{"compound": "tetragonal CsAcNb2O7", "space_group": "P4/mmm", "system": "temperature: 300, mass of: Ac, mass: 138.9", "method": "Boltzmann equation in r²SCAN, with Ac's mass set to 138.9", "average lattice thermal conductivity at 300 K (BTE, r2SCAN) with the atomic mass of one element changed [W/(m K)]": 2.92, "largest principal value of the r2SCAN BTE lattice thermal conductivity tensor at 300 K with the mass of one element artificially altered [W/(m K)]": 3.92, "lattice thermal conductivity along the least conductive direction at 300 K (BTE, r2SCAN, one element's atomic mass modified) [W/(m K)]": 0.93, "ratio of κ_ph along the most conductive direction to that along the least conductive at 300 K with one element assigned a different mass (Boltzmann transport, r²SCAN meta-GGA)": 4.23, "isotopically pure average lattice thermal conductivity at 300 K (r2SCAN, BTE, one element's mass changed) [W/(m K)]": 2.92, "r²SCAN BTE mode-averaged phonon linewidth normalized by frequency at 300 K with mass substitution on one element [%]": 4.81}
{"compound": "Al2CS", "space_group": "I-42d", "system": "temperature: 300, grain: 20, mass of: Al, mass: 69.7", "method": "Boltzmann equation in r²SCAN, with Al's mass set to 69.7", "average lattice thermal conductivity at 300 K (BTE, r2SCAN) with the atomic mass of one element changed [W/(m K)]": 34.29, "largest principal value of the r2SCAN BTE lattice thermal conductivity tensor at 300 K with the mass of one element artificially altered [W/(m K)]": 39.53, "lattice thermal conductivity along the least conductive direction at 300 K (BTE, r2SCAN, one element's atomic mass modified) [W/(m K)]": 31.67, "ratio of κ_ph along the most conductive direction to that along the least conductive at 300 K with one element assigned a different mass (Boltzmann transport, r²SCAN meta-GGA)": 1.25, "isotopically pure average lattice thermal conductivity at 300 K (r2SCAN, BTE, one element's mass changed) [W/(m K)]": 34.55, "r²SCAN BTE mode-averaged phonon linewidth normalized by frequency at 300 K with mass substitution on one element [%]": 0.39}
{"compound": "tetragonal Zn3BeS4", "space_group": "I-42m", "system": "temperature: 300, grain: 20, mass of: Be, mass: 65.4", "method": "Boltzmann equation in r²SCAN, with Be's mass set to 65.4", "average lattice thermal conductivity at 300 K (BTE, r2SCAN) with the atomic mass of one element changed [W/(m K)]": 27.34, "largest principal value of the r2SCAN BTE lattice thermal conductivity tensor at 300 K with the mass of one element artificially altered [W/(m K)]": 27.99, "lattice thermal conductivity along the least conductive direction at 300 K (BTE, r2SCAN, one element's atomic mass modified) [W/(m K)]": 27.01, "ratio of κ_ph along the most conductive direction to that along the least conductive at 300 K with one element assigned a different mass (Boltzmann transport, r²SCAN meta-GGA)": 1.04, "isotopically pure average lattice thermal conductivity at 300 K (r2SCAN, BTE, one element's mass changed) [W/(m K)]": 28.91, "r²SCAN BTE mode-averaged phonon linewidth normalized by frequency at 300 K with mass substitution on one element [%]": 1.59}
{"compound": "rhombohedral KIrSe2", "space_group": "R-3m", "system": "temperature: 300, mass of: K, mass: 133.0", "method": "Boltzmann equation in r²SCAN, with K's mass set to 133", "average lattice thermal conductivity at 300 K (BTE, r2SCAN) with the atomic mass of one element changed [W/(m K)]": 5.70, "largest principal value of the r2SCAN BTE lattice thermal conductivity tensor at 300 K with the mass of one element artificially altered [W/(m K)]": 7.60, "lattice thermal conductivity along the least conductive direction at 300 K (BTE, r2SCAN, one element's atomic mass modified) [W/(m K)]": 1.89, "ratio of κ_ph along the most conductive direction to that along the least conductive at 300 K with one element assigned a different mass (Boltzmann transport, r²SCAN meta-GGA)": 4.01, "isotopically pure average lattice thermal conductivity at 300 K (r2SCAN, BTE, one element's mass changed) [W/(m K)]": 5.91, "r²SCAN BTE mode-averaged phonon linewidth normalized by frequency at 300 K with mass substitution on one element [%]": 0.78}